## CsPbBr2Cl (#123)
AM05 results
atomic volume: 39 Å³/atom